DFT results

W-Al compound WAl8 (space group I4/mmm), (001) plane strained biaxially by +2%, remaining dimensions unchanged / rev-vdW-DF2 / electronic DOS in a window of about ±0.2 eV centered on the Fermi energy: 0.494 states/eV per atom
TaNiB (tantalum nickel boride) (space group Cmcm), at p = 8 GPa / MVS / electronic DOS in a window of about ±0.2 eV centered on the Fermi energy: 0.308 states/eV per atom
Zr2CoGe2 (zirconium cobalt germanide) (space group C2/m), at p = 15 GPa / GGA-PBEsol / electronic DOS in a window of about ±0.2 eV centered on the Fermi energy: 0.543 states/eV per atom
Y-Pd-Al compound YPd5Al4 (space group P4/mmm) / r²SCAN (remark: doubtful) / electronic DOS in a window of about ±0.2 eV centered on the Fermi energy: 0.369 states/eV per atom